Formula, System, Method, Mean length of the Sb–F bonds [Å], Mean distance from antimony to its oxo oxygen atoms [Å], ⟨r(Sb–OOH)⟩ [Å], Count of donated hydrogen bonds to outer-sphere water, no. of H-bonds accepted from outer H₂O
[SbOF4(OH)]2− in water, "octahedral, spin multiplicity 1", B3LYP-D4/C-PCM with 12 explicit outer waters, 1.995, 1.894, 1.973, 1, 8